At the PBE0-D3(BJ)//ωB97X-D3(BJ) level, gaseous Nb(O)Me2 (name: dimethyloxoniobium) (remark: not checked against measurements; a ground state's spin is unsure) shows an electron affinity E(optimized neutral) − E(optimized anion) of 0.99 eV and an anion VDE of 1.51 eV.
According to PBE0-D3(BJ)//ωB97X-D3(BJ), gaseous SeH(iPr) (name: hydrido(isopropyl)selenium) (remark: not checked against measurements; the ion is at best metastable) has an AEA (anion consists of loosely bound fragments) of -0.19 eV.
At the r2SCAN-D4//ωB97X-D3(BJ) level, gaseous Ni(CO)3(thf) (name: tricarbonyl(tetrahydrofuran)nickel) (remark: not checked against measurements) shows an AEA (anion consists of loosely bound fragments) of 1.21 eV and a vertical photodetachment energy of the anion (loosely associated fragments) of 1.70 eV.
At the B2GP-PLYP-D3(BJ)//ωB97X-D3(BJ) level, gaseous Ir(MeCp)(chd) (name: (1,3-cyclohexadiene)(methylcyclopentadienyl)iridium) (remark: not checked against measurements; the ion is at best metastable) shows an EA (adiabatic, to the rearranged anion) of -0.94 eV and a vertical detachment energy of the rearranged anion of 1.20 eV.
At the PBE0-D3(BJ)//ωB97X-D3(BJ) level, gaseous NiF (name: nickel monofluoride) (remark: not checked against measurements; a ground state's spin is unsure) shows an electron affinity E(optimized neutral) − E(optimized anion) of 1.52 eV.
At the ωB97M-V//ωB97X-D3(BJ) level, gaseous AlMe(OH2) (name: aqua(methyl)aluminium) (remark: not checked against measurements; more diffuse functions might bind the anion more; the ion is at best metastable; a dipole-bound anion wouldn't show in this basis) shows an AEA (anion consists of loosely bound fragments) of -0.13 eV.
According to ωB97M-V//ωB97X-D3(BJ), gaseous GeH(PH3) (name: hydrido(phosphine)germanium) (remark: not checked against measurements; a ground state's spin is unsure) has an electron affinity E(optimized neutral) − E(optimized anion) of 0.53 eV.
At the B2GP-PLYP-D3(BJ)//ωB97X-D3(BJ) level, gaseous AlMe2(OiPr) (name: isopropoxodimethylaluminium (DMAI)) (remark: not checked against measurements; the ion is at best metastable) shows an electron affinity E(optimized neutral) − E(optimized anion) of -0.12 eV and an anion VDE of 0.70 eV.
According to B2GP-PLYP-D3(BJ)//ωB97X-D3(BJ), gaseous SnH2(NH2)2 (name: diamidodihydridotin) (remark: not checked against measurements; the ion is at best metastable) has an electron affinity E(optimized neutral) − E(optimized anion) of -0.28 eV and an anion VDE of 1.04 eV.
At the ωB97M-V//ωB97X-D3(BJ) level, gaseous CH3CH2NHCH2 (remark: not checked against measurements; the ion is at best metastable) shows an electron affinity E(optimized neutral) − E(optimized anion) of -0.37 eV.
At the PBE0-D3(BJ)//ωB97X-D3(BJ) level, gaseous SiO (name: silicon monoxide) (remark: not checked against measurements; more diffuse functions might bind the anion more) shows an electron affinity E(optimized neutral) − E(optimized anion) of 0.25 eV and an anion VDE of 0.30 eV.
According to PBE0-D3(BJ)//ωB97X-D3(BJ), gaseous MgMe2 (name: dimethylmagnesium) (remark: not checked against measurements; the ion is at best metastable) has an electron affinity E(optimized neutral) − E(optimized anion) of 0.15 eV and an anion VDE of 0.51 eV.
At the ωB97M-V//ωB97X-D3(BJ) level, gaseous GaCl2(C2H4) (name: dichloro(ethylene)gallium) (remark: not checked against measurements) shows an AEA (anion consists of loosely bound fragments) of 2.86 eV.
According to PBE0-D3(BJ)//ωB97X-D3(BJ), gaseous Li(allyl) (name: (allyl)lithium) (remark: not checked against measurements; more diffuse functions might bind the anion more) has an electron affinity E(optimized neutral) − E(optimized anion) of 0.27 eV and an anion VDE of 0.29 eV.
According to r2SCAN-D4//ωB97X-D3(BJ), gaseous ZrClBr (name: bromochlorozirconium) (remark: not checked against measurements; a ground state's spin is unsure) has an electron affinity E(optimized neutral) − E(optimized anion) of 1.37 eV and an anion VDE of 1.42 eV.
At the r2SCAN-D4//ωB97X-D3(BJ) level, gaseous Mo(EtCp)(CO) (name: carbonyl(ethylcyclopentadienyl)molybdenum) (remark: not checked against measurements; a ground state's spin is unsure) shows an electron affinity E(optimized neutral) − E(optimized anion) of 0.90 eV and an anion VDE of 0.93 eV.